Computed values

Crystal  Case  Method  Remark  d_avg of the bonds involved in the stretching mode [Å]
amorphous SiO2 with 4.1 OH/nm²  band of the O-H stretch of OH bonded to Hf (one mode per cell) at the reacting site after the step (O)2HfCl2* + H2O → (O)2HfCl(OH)* + HCl (earlier: HfCl4 binds at O-H and loses Cl as HCl, then the grafted group loses Cl as HCl to another O-H), A_cell = 1.5 nm²  rev-vdW-DF2  one small patch, and a learned potential made the glass; the product may have lower forms  0.967